Task: estimate the HSE06 result for the Re(Si) defect in α-quartz silicon dioxide (charge +1, spin 1, about C2 symmetry, nucleus: Si with 4 O at 1.59 to 1.66 Å, 3.24 Å from the atom with the most spin, mean of 2 alike).
Answer: spin density integrated over the atom's Voronoi cell 0.008 electrons, l = 0 projected spin population in the atom's PAW sphere 0.002 electrons, integrated p spin density inside the atomic PAW sphere 0.003 electrons and d-projected spin magnetization within the atom's PAW sphere 0.003 electrons

Q: What does r2SCAN+rVV10 give for the ligand transfer Cl* + H(Me2amd) → Me2amd* + HCl (Me2amd = N,N'-dimethylacetamidinate), which hands Me2amd to the added Co atom (originally bonded to 4 Cl) on CoCl2(10-14) plus one CoCl2 unit (A = 1.49 nm² per surface cell) (remark: not checked against measurements)?
A: The energy of adsorption before the reaction step (negative if bound) is -2.30 eV, the overall reaction energy, separated reactants to separated products is -0.50 eV, the reaction energy from the separated reactants to the adsorbed products, before desorption is -1.08 eV and the energy of the desorbed gaseous product relative to its adsorbed state is 0.58 eV.

Task: estimate the ωB97X-D3(BJ) result for the ligand-exchange channel of the gas-phase MoF5 + SiH3N(CH3)2 reaction leading to Mo(N(CH3)2)F4 + SiH3F.
Answer: length of the newly formed Mo–N bond in the first product 1.86 Å, Mo-N Mayer BO (bond formed, product 1) 1.33, partial atomic charge (Hirshfeld) on Mo in product 1 0.96 e, newly formed Si–F bond distance in product 2 1.61 Å, MBO of the newly formed Si–F bond in product 2 1.06 and Hirshfeld charge on Si in the second product 0.43 e

Q: What does B3LYP-D4/C-PCM give for the second transition state in the aqueous oxidation of the Si-Si bond of SiF-Si at a corner of a ten-atom cage cut from silicon and capped with H, as on a (111) face (a cluster model of silicon) by H2O2 with HF (3 further explicit waters, etchant at 1 mol/L, its parts already together, multistep oxidation; at this point: Si-O forms, Si-Si breaks, O-O breaks and H transfer)?
A: The distance between the central Si and the leaving Si is 2.499 Å and the magnitude of the unstable-mode frequency is 316 cm-1.

Task: estimate the HSE06 ΔSCF on r2SCAN geometries result for a nearest-neighbor Cd(Ga)–Sn(Ga) pair in wurtzite gallium(III) nitride (P6_3mc) (charge 0, atom: Cd with 4 N at 2.16 to 2.21 Å, part of the defect) (remark: such values missed their lab check, which had only other elements).
Answer: Cd 3d binding energy minus that of cadmium substituting for gallium in charge state -1 0.47 eV

Q: What does r2SCAN give for a Ga atom (bonded to 4 O at 1.78 to 1.87 Å) in amorphous In-Ga-Zn-O (In:Ga:Zn = 2:3:1) (melt-quench model no. 4, without defects) (remark: such values missed their lab check; a learned potential made the glass)?
A: The gallium-71 quadrupolar coupling C_Q is -15.5 MHz and the EFG asymmetry parameter η is 0.28.

Q: What does ωB97M-V/C-PCM//B3LYP-D4 give for the aqueous cleavage of the Si-O bond of Si(NH2)2(OH)-OSiH3 (a cluster model of silicon oxynitride) by two HF (3 further explicit waters, etchant at 1 mol/L, its parts already together, associative path) (remark: this method missed its lab check)?
A: The G(INT3, adduct) − G(separated reactants) at 25 °C is -75.5 kJ/mol, the ΔG‡ of TS4 (H transfer) measured from the separated reactants at 25 °C is -43.3 kJ/mol, the ΔG(INT4) vs. separated reactants (adduct, 25 °C) is -54.6 kJ/mol, the Gibbs energy change from the separated reactants to the fifth transition state (Si–O bond rupture) at 25 °C is -36.7 kJ/mol and the ΔG of the product complex vs. separated reactants (25 °C) is -93.9 kJ/mol.

Q: What does ωB97M-V/SMD//B3LYP-D4 with 12 explicit outer waters give for aqueous [Y(C2H4NO2)(OH)(H2O)5]⁺ (dodecahedral, singlet, ligand bound by 1 amine N and 1 carboxyl O; ligand, in any protonation state: glycinate)?
A: The total IAO charge on the outer water molecules is 0.21 e.

Q: What does r2SCAN ΔSCF on r2SCAN+rVV10 geometries give for a surface Ta atom (bonded to 5 N, and to Cl and Mo of the adsorbate; 0.4 Å below the adsorbate-free surface's top heavy atom; one of 2 alike) beside intact adsorbed MoCl5 on bare cubic TaN(100), distorted (coverage 0.65 per nm²) (remark: its lab check passed, but had no case like this; the thin slab distorts; the surface is metastable, as it has a lower form; may be in another magnetic state; the slab is probably too thin, so it may be 0.4 eV off; its calibration, in a metal, may not carry over)?
A: The BE(Ta 4f7/2) relative to the Fermi edge with single-line experimental calibration is 24.11 eV.

Q: What does harmonic transition-state theory on r2SCAN+rVV10//rev-vdW-DF2 give for the reaction Al(CH3)2F* → Al(CH3)2* + F* on Al-terminated Ni2Al3(10-11) (remark: the same calculation in rev-vdW-DF2 missed its lab check on barriers)?
A: The log10(k1/s⁻¹), forward step, T = 200 °C is 7.3, the log10(k1/s⁻¹), forward step, T = 300 °C is 8.3, the log10(k1/s⁻¹), forward step, T = 400 °C is 9.1, the log10 kb (s⁻¹ per site, unit coverages) at 300 °C is 9.2 and the log10 of the reactive sticking coefficient at 300 °C is 0.0.

Task: estimate the r2SCAN result for nitrogen on the boron site at the undissociated screw dislocation in boron nitride (F-43m) (b = 1/2⟨110⟩, ξ ∥ ⟨110⟩, lowest-energy core among those found, 10.2 Å of line per defect) (remark: not checked against measurements).
Answer: (0/-1) transition level above the bulk valence band maximum for the defect at the dislocation core 2.27 eV, (-1/-2) transition level above the bulk valence band maximum for the defect at the dislocation core 3.52 eV, Fermi level above the bulk VBM at which the defect in the bulk changes between charge states +2 and +1 0.82 eV, Fermi level above the bulk VBM at which the defect in the bulk changes between charge states +1 and 0 2.37 eV, Fermi level above the bulk VBM at which the defect in the bulk changes between charge states 0 and -1 3.98 eV and Fermi level above the bulk VBM at which the defect in the bulk changes between charge states -1 and -2 4.72 eV

Q: What does RPBE//r2SCAN+rVV10 give for the ligand transfer O* + SOF2 → O-SOF* + F*, which hands F to a top Hf atom (originally bonded to 6 O) on clean monoclinic HfO2(-111) surface (A = 1.31 nm² per surface cell) (remark: not checked against measurements)?
A: The intrinsic barrier from the adsorbed state is 0.04 eV, the ETS relative to the separated reactants is 0.18 eV, the reverse barrier is 1.39 eV and the largest cumulative energy rise between any state and a later one on the reaction pathway is 0.18 eV.

Q: What does LAK ΔSCF on r2SCAN geometries give for an In atom (with a share of the trapped electrons; neighbours O at 2.12, 2.13, 2.15 and 2.36 Å; nearest metal In at 2.90 Å; 1.72 Å from the defect) at an O vacancy holding one H (charge -1; as H on metal; the missing O was bonded to 4 In; nearest metals In at 1.7 Å, In at 1.8 Å, In at 2.2 Å, In at 2.4 Å and Zn at 3.2 Å) in amorphous In-Ga-Zn oxide (In:Ga:Zn = 5:1:3) (remark: not checked against measurements; a learned potential made the glass; it may ionize in a larger cell; metals trap two of the electrons, and in HSE06 such forms are almost never as stable as charge +1; without the cell's charged background, about 0.2 eV higher per unit of positive charge)?
A: The indium 3d core-level binding energy minus its mean value in the film without defects is -0.36 eV.

Task: estimate the HSE06 result for a nearest-neighbor O(N)–Ti(Al) pair in wurtzite aluminum nitride (P6_3mc) (charge -1, spin 3/2, about C1 symmetry, nucleus: O with 3 Al at 1.80 to 1.91 Å and 1 Ti at 2.16 Å, part of the defect, 2.16 Å from the atom with the most spin).
Answer: integrated p spin density inside the atomic PAW sphere 0.039 electrons

Task: estimate the r2SCAN + transition-state theory with a kT/h prefactor result for a single O vacancy in the near-interface region of an amorphous SiO2/(-201)-oriented β-Ga2O3 structure (6.1 Å into the β-Ga2O3 from interface 1, total charge 0, reaction: the O vacancy + H2 → 2 H on its cations) (remark: one path at one site in one model; the H2 is bound to the site; not checked against measurements).
Answer: log10 k_−1 (k_−1 in s⁻¹, reverse step, ZPE-corrected) at 125 °C -7.4 and log10 k_−1 (k_−1 in s⁻¹, reverse step, ZPE-corrected) at 400 °C 1.1

Q: What does r2SCAN + Kubo-Greenwood on PBEsol geometries give for randomly distributed substitutional Zr on Mo sites in molybdenum (Im-3m) (defect-to-lattice-site ratio 12.0:100, frozen ions, orientationally averaged)?
A: The residual resistivity ρ0 is 12.0 micro-ohm cm and the ρ_res/c (c = defect concentration) is 1.0 μΩ cm per % of sites.

Task: estimate the PBE0-D3(BJ)//ωB97X-D3(BJ) result for the gas-phase dissociative electron attachment e⁻ + Sc(OH)(OEt)2 → Sc(OEt)2⁻ + OH (remark: not checked against measurements).
Answer: thermodynamic energy threshold E_thr at 0 K 4.64 eV

Q: What does r2SCAN+rVV10 give for the band of the bend of OH bonded to Hf and two Zr (the lower in wavenumber of 2 such; one mode per cell) at the reacting site after the step O-HfCl3* + H2O → O-HfCl2(OH)* + HCl (earlier: HfCl4 binds at O-H and loses Cl as HCl) on hydroxylated monoclinic ZrO2(-111), with 4.5 bridging OH per nm² (1.3 nm² cell) (remark: not checked against measurements; the product may have lower forms)?
A: The absolute IR intensity A per cell (E-field perpendicular to the surface) is 23 km/mol.

Task: estimate the HSE06 on r2SCAN geometries result for Zn2SnO4 (P4122) with Si on 6.25% of the Zn sites (1.5×10²¹ cm⁻³) (periodic array of neutral dopants, site beside 4 O, at the undoped r2SCAN lattice, site symmetry 2, no spin-orbit coupling) (remark: not checked against measurements; another form is close in energy, and other methods may prefer it).
Answer: doping-induced shift of the lowest VBM-derived level -0.498 eV, spectral weight of the lowest sublevel of the split valence band edge 9 %, Ev(doped) − Ev(undoped) for the second-lowest sublevel of the split edge 0.028 eV and spectral weight w of the second-lowest-lying state split from the VB edge 66 %

Q: What does PBEsol give for randomly placed Ga atoms on Al sites in Al3Sc (Pm-3m) (5.8 per 100 lattice sites, or 8% of the Al sites)?
A: The ρ is 3.34 g/cm^3 and the (V − V_perfect)/V_perfect at equal number of lattice sites (uncertainty ≥ 0.5 pp) is -0.5 %.

Task: estimate the ωB97X-D3(BJ) result for the gas-phase oxidative addition Rh(acac) + Cl2 → Rh(acac)Cl2 (acac: acetylacetonate) (remark: a ground state's spin is unsure).
Answer: Rh partial charge in the first reactant (Hirshfeld scheme) 0.36 e

Q: What does r2SCAN give for a nearest-neighbor Ge(C)–H(i) pair in carbon (Fd-3m) (total magnetization (μB): 1 for q = 0, 0 for q = -1, metastable minimum for q = 0) (remark: the pair isn't bound at some charges; such energies were too low in their lab check)?
A: The vertical photoluminescence energy for electron capture at charge 0 is 0.89 eV, the vertical excitation energy from the defect level to the CBM, initial charge state -1 is 1.15 eV, the vertical transition energy for radiative hole capture, initial charge state -1 is 3.21 eV and the vertical absorption energy for exciting a valence band electron to the defect at charge 0 is 3.47 eV.

Q: What does LAK ΔSCF on r2SCAN geometries give for an In atom (neighbours O at 2.07, 2.08, 2.11, 2.22, 2.32 and 2.39 Å; nearest metal Ga at 2.98 Å) in amorphous In-Ga-Zn-O (In:Ga:Zn = 1:1:2) (melt-quench model no. 7, without defects) (remark: not checked against measurements; a learned potential made the glass)?
A: The indium 3d core-level binding energy minus its mean value in the film without defects is -0.28 eV.

Task: estimate the HSE06 result for the P(i) defect in ZB indium(III) phosphide (M_tot = 0 μ_B at q = +3, M_tot = 1 μ_B at q = +2) (remark: one charge is never the lowest (negative U); one vibration describes it poorly; from an extrapolated curve; such barriers missed their lab check, and real ones can be far lower).
Answer: classical barrier for electron capture at charge state +3 (configuration-coordinate diagram) 0.18 eV